Simulation summary

crystal, case, theory, remark, "Al–Cl distance in the transition state, breaking bond [Å]", magnitude of the TS imaginary frequency with the slab atoms held fixed [cm⁻¹], "Q_ads^TS (Bader, net) [e]", ZPE difference between transition state and initial state [eV]
cleavage of one Al–Cl bond of Al(acac)Cl2* to yield Al(acac)Cl* and Cl* on the Al/Sc-terminated (111) surface of Al3Sc, acac: acetylacetonate, rev-vdW-DF2, -, 3.07, 53, -2.96, -0.02
*AlClI2 → *AlI2 + *Cl on the Al/Ni-terminated NiAl(110) facet, -, rev-vdW-DF2, -, 3.21, 36, -0.39, -0.01
*AlH2Cl → *AlH2 + *Cl over W(110), -, rev-vdW-DF2, "the barrier may be far too high, as the path may not begin at the reactant's lowest pose", 3.02, 128, -0.51, -0.04
reaction Al(Me-amd)Cl2* → Al(Me-amd)Cl* + Cl* on Al-terminated RuAl(100), "Me-amd: N,N'-dimethylacetamidinate", rev-vdW-DF2, -, 3.73, 10, -0.57, -0.03
Al(CH3)2Cl2_ads → Al(CH3)2Cl_ads + Cl_ads on aluminum-terminated Al3Ti(110), -, rev-vdW-DF2, the saddle is mainly another motion than the bond's breaking, 2.52, 69, -1.02, -0.01
elementary step Al(C2H5)Cl* → Al(C2H5)* + Cl* on the Al-terminated (110) surface of γ-TiAl, -, rev-vdW-DF2, -, 3.42, 40, -0.88, 0.00
the reaction Al(C2H5)Cl2* → Al(C2H5)Cl* + Cl* on Al-terminated θ-CuAl2(001), -, rev-vdW-DF2, -, 3.22, 71, -1.34, -0.02